Computed values

We ran r2SCAN ΔSCF on an In atom (with a share of the trapped electrons; neighbours O at 2.05, 2.10, 2.15 and 2.22 Å; nearest metal In at 2.81 Å; 5.82 Å from the defect) at an O vacancy holding one H (charge -1; as H on metal; the missing O was bonded to 2 Ga and 1 Zn; nearest metals Ga at 1.8 Å, Zn at 2.0 Å, Ga at 2.8 Å, Zn at 3.1 Å and Zn at 3.6 Å) in low-density amorphous InGaZnO4 (5.24 g/cm³) (remark: not checked against measurements; a learned potential made the glass; it may ionize in a larger cell; metals trap two of the electrons, and in HSE06 such forms are almost never as stable as charge +1; without the cell's charged background, about 0.2 eV higher per unit of positive charge) and found that its core-level In 3d binding-energy shift (relative to its element's mean in the defect-free film) is -0.74 eV.
We ran r2SCAN ΔSCF on an In atom (with a share of the trapped electrons; neighbours O at 2.10, 2.30, 2.37 and 2.59 Å; nearest metal In at 2.76 Å; 1.81 Å from the defect) at an O vacancy (charge 0; the missing O was bonded to 3 In; nearest metals In at 1.8 Å, In at 2.0 Å, In at 2.6 Å, Ga at 3.4 Å and Ga at 4.0 Å) in amorphous In-Ga-Zn oxide (In:Ga:Zn = 1:2:1) (remark: not checked against measurements; a learned potential made the glass; includes a lasting rearrangement of the glass) and found that its core-level In 3d binding-energy shift (relative to its element's mean in the defect-free film) is -0.48 eV.
When an In atom (neighbours O at 2.12, 2.15, 2.15, 2.27 and 2.38 Å; H at 1.80 Å; nearest metal In at 3.30 Å; 1.8 Å from the defect) at interstitial H (charge -1; as H on metal; nearest metals In at 1.8 Å, In at 1.9 Å, Ga at 2.8 Å, Ga at 3.2 Å and In at 3.5 Å) in non-crystalline In-Ga oxide of metal composition In:Ga = 3:1 is calculated with HSE06 ΔSCF on r2SCAN geometries (remark: not checked against measurements; a learned potential made the glass; usually not the lowest form at this charge; without the cell's charged background, about 0.2 eV higher per unit of positive charge), the core-level In 3d binding-energy shift (relative to its element's mean in the defect-free film) is -0.22 eV.
When an In atom (neighbours O at 2.10, 2.11, 2.13, 2.15 and 2.26 Å; nearest metal Ga at 3.10 Å; 2.26 Å from the defect) at an O vacancy (charge +2; the missing O was bonded to 4 In; nearest metals In at 2.3 Å, In at 2.3 Å, In at 2.6 Å, In at 2.6 Å and In at 3.3 Å) in amorphous indium gallium zinc oxide with an atomic ratio of In:Ga:Zn = 4:2:3 is calculated with LAK ΔSCF on r2SCAN geometries (remark: not checked against measurements; a learned potential made the glass; without the cell's charged background, about 0.2 eV higher per unit of positive charge), the core-level In 3d binding-energy shift (relative to its element's mean in the defect-free film) is 0.40 eV.
When an In atom (with a share of the trapped electrons; neighbours O at 2.16, 2.28, 2.31 and 2.38 Å; nearest metal In at 2.89 Å; 5.52 Å from the defect) at interstitial H (charge -1; as a hydroxyl; nearest metals Ga at 2.3 Å, Zn at 2.5 Å, Ga at 2.6 Å, In at 2.8 Å and In at 2.8 Å) in amorphous In-Ga-Zn oxide (In:Ga:Zn = 3:2:1) is calculated with r2SCAN ΔSCF (remark: not checked against measurements; a learned potential made the glass; metals trap two of the electrons, and in HSE06 such forms are almost never as stable as charge +1; includes a lasting rearrangement of the glass; without the cell's charged background, about 0.2 eV higher per unit of positive charge), the core-level In 3d binding-energy shift (relative to its element's mean in the defect-free film) is -0.02 eV.
We ran r2SCAN ΔSCF on an In atom (with a share of the trapped electrons; neighbours O at 2.08, 2.13, 2.17 and 2.59 Å; nearest metal In at 2.89 Å; 1.43 Å from the defect) at an O vacancy holding one H (charge -1; as H on metal; the missing O was bonded to 3 In; nearest metals In at 1.4 Å, In at 1.9 Å, In at 2.3 Å, In at 3.1 Å and In at 3.8 Å) in non-crystalline In2O3 (remark: not checked against measurements; a learned potential made the glass; metals trap two of the electrons, and in HSE06 such forms are almost never as stable as charge +1; without the cell's charged background, about 0.2 eV higher per unit of positive charge) and found that its core-level In 3d binding-energy shift (relative to its element's mean in the defect-free film) is -0.07 eV.
When an In atom (with a share of the trapped electrons; neighbours O at 2.16, 2.18, 2.19, 2.23 and 2.65 Å; nearest metal In at 2.83 Å; 5.0 Å from the defect) at interstitial H (charge -1; as a hydroxyl; nearest metals Zn at 2.3 Å, In at 2.6 Å, In at 2.7 Å, In at 3.0 Å and In at 3.0 Å) in amorphous indium gallium zinc oxide with an atomic ratio of In:Ga:Zn = 2:1:1 is calculated with r2SCAN ΔSCF (remark: not checked against measurements; a learned potential made the glass; it may ionize in a larger cell; metals trap two of the electrons, and in HSE06 such forms are almost never as stable as charge +1; without the cell's charged background, about 0.2 eV higher per unit of positive charge), the core-level In 3d binding-energy shift (relative to its element's mean in the defect-free film) is -0.78 eV.
When an In atom (with a share of the trapped electrons; neighbours O at 2.05, 2.08, 2.27, 2.33 and 2.59 Å; nearest metal In at 2.82 Å; 3.59 Å from the defect) at interstitial H (charge -1; as a hydroxyl; nearest metals Zn at 2.2 Å, In at 2.5 Å, In at 2.7 Å, Ga at 3.3 Å and Ga at 3.3 Å) in amorphous indium gallium zinc oxide with an atomic ratio of In:Ga:Zn = 3:1:2 is calculated with r2SCAN ΔSCF (remark: not checked against measurements; a learned potential made the glass; the structure isn't a minimum in HSE06; it may ionize in a larger cell; metals trap two of the electrons, and in HSE06 such forms are almost never as stable as charge +1; includes a lasting rearrangement of the glass; without the cell's charged background, about 0.2 eV higher per unit of positive charge), the core-level In 3d binding-energy shift (relative to its element's mean in the defect-free film) is -0.16 eV.
When an In atom (with a share of the trapped electrons; neighbours O at 2.08, 2.09, 2.16 and 2.20 Å; nearest metal In at 2.93 Å; 2.3 Å from the defect) at an O vacancy (charge 0; the missing O was bonded to 2 In and 1 Ga; nearest metals In at 1.8 Å, In at 2.3 Å, Ga at 3.0 Å, Ga at 3.1 Å and Ga at 3.3 Å) in amorphous In-Ga oxide (In:Ga = 1:1) is calculated with HSE06 ΔSCF on r2SCAN geometries (remark: not checked against measurements; a learned potential made the glass), the core-level In 3d binding-energy shift (relative to its element's mean in the defect-free film) is -0.05 eV.
We ran HSE06 ΔSCF on r2SCAN geometries on an In atom (neighbours O at 2.11, 2.21, 2.22, 2.23 and 2.30 Å; H at 1.87 Å; nearest metal Zn at 3.08 Å; 1.87 Å from the defect) at interstitial H (charge -1; as H on metal; nearest metals In at 1.9 Å, In at 1.9 Å, Zn at 2.8 Å, Zn at 2.9 Å and In at 3.1 Å) in non-crystalline In-Zn oxide of metal composition In:Zn = 5:1 (remark: not checked against measurements; a learned potential made the glass; usually not the lowest form at this charge; includes a lasting rearrangement of the glass; without the cell's charged background, about 0.2 eV higher per unit of positive charge) and found that its core-level In 3d binding-energy shift (relative to its element's mean in the defect-free film) is 0.08 eV.
We ran HSE06 ΔSCF on r2SCAN geometries on an In atom (neighbours O at 2.08, 2.14, 2.20, 2.30 and 2.57 Å; H at 1.77 Å; nearest metal Ga at 3.05 Å; 1.77 Å from the defect) at an O vacancy holding one H (charge -1; as H on metal; the missing O was bonded to 4 In; nearest metals In at 2.0 Å, In at 2.1 Å, In at 2.2 Å, In at 2.8 Å and Ga at 3.3 Å) in non-crystalline In-Ga oxide of metal composition In:Ga = 1:2 (remark: not checked against measurements; a learned potential made the glass; metals trap two of the electrons, and in HSE06 such forms are almost never as stable as charge +1; without the cell's charged background, about 0.2 eV higher per unit of positive charge) and found that its core-level In 3d binding-energy shift (relative to its element's mean in the defect-free film) is -0.38 eV.
We ran HSE06 ΔSCF on r2SCAN geometries on an In atom (neighbours O at 2.02, 2.09, 2.21, 2.30, 2.32 and 2.34 Å; nearest metal Ga at 3.04 Å; 2.71 Å from the defect) at interstitial H (charge +1; as a hydroxyl; nearest metals In at 2.3 Å, In at 2.6 Å, In at 2.7 Å, In at 2.7 Å and Ga at 3.0 Å) in amorphous indium gallium zinc oxide with an atomic ratio of In:Ga:Zn = 2:2:1 (remark: not checked against measurements; a learned potential made the glass; includes a lasting rearrangement of the glass; without the cell's charged background, about 0.2 eV higher per unit of positive charge) and found that its core-level In 3d binding-energy shift (relative to its element's mean in the defect-free film) is 0.06 eV.